Compound, Space group, Case, Theory, Remark, Mean electron mass [m_e]
LaCu2InO4 (lanthanum copper indium oxide), No. 164, -, HSE12s+SOC, -, 0.48
ScTlGeCl6, No. 149, -, LDA, doubtful, 3.05
CaCdI4 (calcium cadmium iodide), No. 12, "2D form, 2 layers thick", rVV10, doubtful, 0.30
InGaAl3P5 (indium gallium aluminum phosphide), No. 160, -, LAK, -, 0.39
SiP, No. 160, "2D form, 4 layers thick", HSE12, -, 0.25
MgSc2SnO6 (magnesium scandium tin oxide), No. 164, -, LDA, -, 0.52
Re2STe3, No. 2, "2D form, 2 layers thick", r2SCAN+D3(BJ), -, 1.45
HgIn2PbI3Cl, No. 8, -, r2SCAN, -, 0.37
Pb4SnSe2STe2, Amm2, -, r2SCAN, -, 0.43
W3Mo2S7Se3, No. 8, -, rVV10, -, 0.66
FeBi2F8 (iron bismuth fluoride), No. 12, -, r2SCAN+rVV10, -, 1.73
K3ZnH5, I4/mcm, -, r2SCAN+D3(BJ), -, 0.62
CsBeCl3 (cesium beryllium chloride), No. 12, -, PBEsol, -, 0.40
RbSc5Te7Se, No. 8, -, LDA, doubtful, 0.51
Ta2WMoO11, R3m, "sheet, 1 layer", LDA, -, 0.59
Zn3TlInSe6 (zinc thallium indium selenide), No. 146, -, PBEsol, -, 0.06
Cs2CdGeSO3, No. 1, -, r2SCAN, -, 0.37
Al3In3P2As3Sb, Pmm2, -, SCAN+rVV10, -, 0.11
CuAgAu2Ga4O8, C2/m, -, PBEsol, -, 0.79
Cs2I3Br, No. 8, -, WC, -, 0.85
SbTeBr, No. 156, "2D form, layer count 1", HSE12, -, 0.16
Cs2CaH4 (cesium calcium hydride), No. 139, -, PBEsol, -, 0.61
RbSnCl3 (rubidium tin chloride), No. 11, -, r2SCAN, -, 2.89
Y2Ag2S2TeSe, P1, -, MS0, -, 0.38
Al6AsP5, No. 146, -, MS2, -, 0.33
Pb7Se6Te, C2/m, -, r2SCAN, -, 0.15
ScTaO4 (scandium tantalum oxide), No. 10, -, rVV10, doubtful, 1.42
Ca2PtO4 (calcium platinum oxide), No. 55, -, PBEsol, -, 0.99
CdIn4P4Se, R3m, -, mBEEF, -, 0.08
PdTl2F6, P-3m1, -, r2SCAN, -, 3.55
MgCd2Hg2Se5 (magnesium cadmium mercury selenide), No. 119, -, rSCAN, -, 0.06
Hf3SnS8 (hafnium tin sulfide), No. 10, "2D form, layer count 1", HISS, -, 0.33